First-principles data

Crystal & Space group & System & Method & Remark & Result \\
\hline
α-Al2O3 & R-3c & V on Al's site, charge -1, 3 unpaired electrons, no free-carrier scattering, averaged over directions & r²SCAN + T-matrix and Boltzmann transport & this method missed its lab check on dopants that give free carriers; the defect's scattering is probably a little low; leaves out scattering by the defect's spin or reorientation & threshold defect concentration (lowering the lattice thermal conductivity at 300 K by 10%) 7.7e+19 cm⁻³ \\
diamond-cubic Ge & Fd-3m & Li on Ge's site, charge -3, Li relaxed off the site, like an interstitial beside a vacancy, no free-carrier scattering & HSE06 (partly with r²SCAN force constants) + T-matrix and Boltzmann transport & the same calculation in r2SCAN missed its lab check on dopants that give free carriers; rough, as its electronic state depends on the k-points; rough, as an atom is too loosely held to be harmonic & threshold defect concentration (lowering the lattice thermal conductivity at 300 K by 10%) 3.2e+18 cm⁻³; threshold defect concentration (lowering the lattice thermal conductivity at 300 K by 50%) 4.8e+19 cm⁻³ \\
zinc-blende AlP & F-43m & H on P's site, charge +2, H relaxed off the site, no free-carrier scattering & HSE06 (partly with r²SCAN force constants) + T-matrix and Boltzmann transport & the same calculation in r2SCAN missed its lab check on dopants that give free carriers; the defect's scattering is probably a little low & threshold defect concentration (lowering the lattice thermal conductivity at 300 K by 10%) 4.1e+18 cm⁻³; threshold defect concentration (lowering the lattice thermal conductivity at 300 K by 50%) 5.1e+19 cm⁻³ \\
4H-carborundum & P63mc, No. 186 & P_i defect, polytype 4H, defect charge +1, excl. free-carrier scattering, directional avg. & HSE06 (partly with r²SCAN force constants) + T-matrix and Boltzmann transport & the same calculation in r2SCAN missed its lab check on dopants that give free carriers; the defect's scattering is probably a little low; from a small supercell, whose images affect the defect strongly & threshold defect concentration (lowering the lattice thermal conductivity at 300 K by 10%) 2e+18 cm⁻³; threshold defect concentration (lowering the lattice thermal conductivity at 300 K by 50%) 3.5e+19 cm⁻³ \\
C & Fd-3m & Pt on C's site, charge -1, 3 unpaired electrons, no free-carrier scattering & HSE06 (partly with r²SCAN force constants) + T-matrix and Boltzmann transport & the same calculation in r2SCAN missed its lab check on dopants that give free carriers; leaves out scattering by the defect's spin or reorientation; from a small supercell, whose images affect the defect strongly & threshold defect concentration (lowering the lattice thermal conductivity at 300 K by 10%) 1.1e+18 cm⁻³; threshold defect concentration (lowering the lattice thermal conductivity at 300 K by 50%) 1.6e+19 cm⁻³ \\
β-gallia & C2/m, No. 12 & W_Ga defect, octahedrally coordinated Ga site, q = +3, without phonon-carrier scattering, orientation-averaged & r²SCAN + T-matrix and Boltzmann transport & this method missed its lab check on dopants that give free carriers; the defect's scattering is probably a little low; the change in the bonds probably reaches beyond the atoms calculated & threshold defect concentration (lowering the lattice thermal conductivity at 300 K by 10%) 9.4e+18 cm⁻³; threshold defect concentration (lowering the lattice thermal conductivity at 300 K by 50%) 1.6e+20 cm⁻³ \\
w-aluminium nitride & - & P_Al defect, off-site P, q = -2, direction-averaged, carrier scattering not included & PBEsol (partly with r²SCAN force constants) + T-matrix and Boltzmann transport & the same calculation in r2SCAN missed its lab check on dopants that give free carriers; the defect's scattering is probably a little low & threshold defect concentration (lowering the lattice thermal conductivity at 300 K by 10%) 1.9e+18 cm⁻³; threshold defect concentration (lowering the lattice thermal conductivity at 300 K by 50%) 2.7e+19 cm⁻³ \\
zinc-blende GaAs & F-43m & La on Ga's site, neutral, La relaxed off the site & HSE06 (partly with r²SCAN force constants) + T-matrix and Boltzmann transport & the same calculation in r2SCAN missed its lab check; from a small supercell, whose images affect the defect strongly; rough, as an atom is too loosely held to be harmonic & threshold defect concentration (lowering the lattice thermal conductivity at 300 K by 10%) 3.2e+18 cm⁻³; threshold defect concentration (lowering the lattice thermal conductivity at 300 K by 50%) 5e+19 cm⁻³ \\
diamond cubic Si & Fd-3m & Ru on Si's site, neutral & r²SCAN + T-matrix and Boltzmann transport & this method missed its lab check & threshold defect concentration (lowering the lattice thermal conductivity at 300 K by 10%) 4.3e+18 cm⁻³; threshold defect concentration (lowering the lattice thermal conductivity at 300 K by 50%) 9.2e+19 cm⁻³ \\
wurtzite beryllia & - & C_Be defect, C relaxed into a vacancy–C_i-like complex with q = -4, phonon–electron scattering omitted, directional avg. & PBEsol (partly with r²SCAN force constants) + T-matrix and Boltzmann transport & the same calculation in r2SCAN missed its lab check on dopants that give free carriers; the defect's scattering is probably a little low & threshold defect concentration (lowering the lattice thermal conductivity at 300 K by 10%) 2.7e+18 cm⁻³; threshold defect concentration (lowering the lattice thermal conductivity at 300 K by 50%) 2.8e+19 cm⁻³ \\
cassiterite (stannic oxide) & - & Si_Sn defect, defect charge q = 0, orientation-averaged & PBEsol (partly with r²SCAN force constants) + T-matrix and Boltzmann transport & the same calculation in r2SCAN missed its lab check & threshold defect concentration (lowering the lattice thermal conductivity at 300 K by 10%) 4.6e+19 cm⁻³; threshold defect concentration (lowering the lattice thermal conductivity at 300 K by 50%) 7e+20 cm⁻³ \\
zinc-blende indium(III) phosphide & - & O_P defect, charge state q = 0, spin S = 1/2 & PBEsol (partly with r²SCAN force constants) + T-matrix and Boltzmann transport & the same calculation in r2SCAN missed its lab check; leaves out scattering by the defect's spin or reorientation & threshold defect concentration (lowering the lattice thermal conductivity at 300 K by 10%) 1.9e+19 cm⁻³; threshold defect concentration (lowering the lattice thermal conductivity at 300 K by 50%) 3.2e+20 cm⁻³ \\
zinc-blende gallium(III) phosphide & F-43m, No. 216 & F_P defect, charge q = 0, off-site relaxation of F, quasi-interstitial beside the vacant site & r²SCAN + T-matrix and Boltzmann transport & this method missed its lab check & threshold defect concentration (lowering the lattice thermal conductivity at 300 K by 10%) 1.6e+18 cm⁻³; threshold defect concentration (lowering the lattice thermal conductivity at 300 K by 50%) 2.7e+19 cm⁻³ \\
AlSb & F-43m & interstitial O, charge -2, no free-carrier scattering & r²SCAN + T-matrix and Boltzmann transport & this method missed its lab check on dopants that give free carriers; the defect's scattering is probably a little low & threshold defect concentration (lowering the lattice thermal conductivity at 300 K by 10%) 1.9e+18 cm⁻³; threshold defect concentration (lowering the lattice thermal conductivity at 300 K by 50%) 2.7e+19 cm⁻³ \\
β-trisilicon tetranitride & - & B_N defect, threefold-axis N site (2c), charge state 0, off-site B configuration, isotropic average & PBEsol (partly with r²SCAN force constants) + T-matrix and Boltzmann transport & the same calculation in r2SCAN missed its lab check; this method makes the pure crystal's conductivity far too high; a defect's relative effect may be much too large & threshold defect concentration (lowering the lattice thermal conductivity at 300 K by 10%) 1.6e+19 cm⁻³; threshold defect concentration (lowering the lattice thermal conductivity at 300 K by 50%) 2.6e+20 cm⁻³ \\
m-zirconium oxide & - & Sn_Zr defect, defect charge q = 0, orientation-averaged & r²SCAN + T-matrix and Boltzmann transport & this method missed its lab check; the host's anharmonic force constants fit less well than usual & threshold defect concentration (lowering the lattice thermal conductivity at 300 K by 10%) 1.2e+20 cm⁻³ \\
monoclinic HfO2 & P21/c & interstitial Fe, charge +3, 3 unpaired electrons, no free-carrier scattering, averaged over directions & PBEsol (partly with r²SCAN force constants) + T-matrix and Boltzmann transport & the same calculation in r2SCAN missed its lab check on dopants that give free carriers; the defect's scattering is probably a little low; leaves out scattering by the defect's spin or reorientation; the host's anharmonic force constants fit less well than usual & threshold defect concentration (lowering the lattice thermal conductivity at 300 K by 10%) 3.4e+19 cm⁻³; threshold defect concentration (lowering the lattice thermal conductivity at 300 K by 50%) 5.4e+20 cm⁻³ \\
ZnInGaO4 & R3m & Be on Zn's site, ordered model, neutral, averaged over directions & PBEsol (partly with r²SCAN force constants) + T-matrix and Boltzmann transport & the same calculation in r2SCAN missed its lab check; the real, disordered material conducts heat much less well & threshold defect concentration (lowering the lattice thermal conductivity at 300 K by 10%) 1.1e+20 cm⁻³ \\
zinc-blende boron monophosphide & F-43m, No. 216 & Ni_i defect, neutral charge state & HSE06 (partly with r²SCAN force constants) + T-matrix and Boltzmann transport & the same calculation in r2SCAN missed its lab check & threshold defect concentration (lowering the lattice thermal conductivity at 300 K by 10%) 3.9e+18 cm⁻³; threshold defect concentration (lowering the lattice thermal conductivity at 300 K by 50%) 7.6e+19 cm⁻³ \\
B3 aluminium arsenide & - & O_As defect, q = +1, O relaxed off-site, no electron–phonon scattering & r²SCAN + T-matrix and Boltzmann transport & this method missed its lab check on dopants that give free carriers; the defect's scattering is probably a little low & threshold defect concentration (lowering the lattice thermal conductivity at 300 K by 10%) 2.8e+18 cm⁻³; threshold defect concentration (lowering the lattice thermal conductivity at 300 K by 50%) 3.6e+19 cm⁻³ \\
zinc-blende GeSi & - & Ga_Si defect, modeled as ordered, charge state q = -1, no phonon scattering by electrons or holes & r²SCAN + T-matrix and Boltzmann transport & this method missed its lab check on dopants that give free carriers; the real, disordered material conducts heat much less well & threshold defect concentration (lowering the lattice thermal conductivity at 300 K by 10%) 8.8e+18 cm⁻³; threshold defect concentration (lowering the lattice thermal conductivity at 300 K by 50%) 1.5e+20 cm⁻³ \\
c-boron nitride & - & P_N defect, neutral charge state & r²SCAN + T-matrix and Boltzmann transport & this method missed its lab check & threshold defect concentration (lowering the lattice thermal conductivity at 300 K by 10%) 1.1e+19 cm⁻³; threshold defect concentration (lowering the lattice thermal conductivity at 300 K by 50%) 2.3e+20 cm⁻³ \\
c-indium sesquioxide & - & Sr_In defect, -1 charge state on the S6 indium site, excluding phonon scattering by free carriers & r²SCAN + T-matrix and Boltzmann transport & this method missed its lab check on dopants that give free carriers; the defect's scattering is probably a little low & threshold defect concentration (lowering the lattice thermal conductivity at 300 K by 10%) 1.1e+20 cm⁻³ \\
rock-salt magnesia & - & vanadium replacing magnesium, uncharged, 3 unpaired e⁻ & PBEsol (partly with r²SCAN force constants) + T-matrix and Boltzmann transport & the same calculation in r2SCAN missed its lab check; leaves out scattering by the defect's spin or reorientation & threshold defect concentration (lowering the lattice thermal conductivity at 300 K by 10%) 9.8e+19 cm⁻³ \\